{"compound": "Zr6Si2BC", "space_group": "C2/m, monoclinic", "method": "PET-OMat-S (machine-learned potential)", "V/N [Å³ per atom]": 17.6}
{"compound": "Fe3Pt4Ga", "space_group": "Pmmm, orthorhombic", "method": "PBEsol", "V/N [Å³ per atom]": 13.7}
{"compound": "TaMoN2", "space_group": "Pmm2, orthorhombic", "system": "Pmm2 order with 17% unlike pairs", "method": "PET-OMAD-S (machine-learned potential)", "V/N [Å³ per atom]": 10.3}
{"compound": "FeTl12", "space_group": "Im-3", "method": "PBEsol", "V/N [Å³ per atom]": 27.1}